Computed values

| Formula | Symmetry | Theory | Remark | Highest phonon wavenumber at q = 0 (without LO–TO splitting) [cm⁻¹] |
|---|---|---|---|---|
| ScAl3O6 | No. 1 | DFT (PBEsol) | without LO-TO splitting | 881 |
| Rb3Lu2(AsO4)3 | No. 15 | r2SCAN meta-GGA | without LO-TO splitting | 928 |